Calculated properties

## ZrSHCl (#160), ultrathin sheet, 1 monolayer
HSE06+D3 results
remark: doubtful
ionization potential: 7.3 eV

## In2Ga2BAs5 (I-4m2), (100) surface, 4.0 Å film
r2SCAN meta-GGA results
ionization potential: 4.9 eV

## wurtzite-derived Mg2SbN3(110) surface, 10.2 Å slab
PBEsol+D3(BJ) results
ionization potential: 5.3 eV

## RbNa2AuO2(100) surface (#58), 11.2 Å slab
r2SCAN+SOC results
ionization potential: 3.2 eV

## Ag3SiTe4(100) surface (#121), 12.3 Å slab
HSE06 hybrid DFT results
ionization potential: 5.0 eV

## MgHfO3 (R-3), (10-11) surface, 17.5 Å film
mTASK results
ionization potential: 6.2 eV

## Ca4O3F2(110) surface (#12), 12.6 Å slab
DFT (PBEsol) results
ionization potential: 4.0 eV

## MgPSe3 (#148), ultrathin sheet, 3 layers thick
DFT-LDA results
ionization potential: 6.1 eV

## tristrontium dibismuthide(11-20) surface (#164), 8.4 Å slab
HSE06 hybrid DFT results
ionization potential: 3.6 eV

## ordered Ba0.5Sr0.5Te(11-20) surface (#160), 9.4 Å slab
DFT (PBEsol) results
ionization potential: 4.2 eV

## AgBi2Se3Cl(010) surface (#11), 8.2 Å slab
HISS results
ionization potential: 5.9 eV

## Sc2S3 (Fddd), (001) surface, 16.4 Å film
r2SCAN meta-GGA results
ionization potential: 5.8 eV

## RhClI2, substitutional selenium impurity at the iodine site in a sheet, substituted fraction x = 1/16
r2SCAN meta-GGA results
ionization potential: 6.0 eV

## In2HfCl2Br4(001) surface (#12), 11.9 Å slab
HISS+SOC results
ionization potential: 7.3 eV

## KLiS, (100)-oriented film, around 13 Å in thickness
SCAN+rVV10 results
ionization potential: 4.3 eV

## KSmF4(001) surface (#62), 7.7 Å slab
HSEsol results
ionization potential: 7.8 eV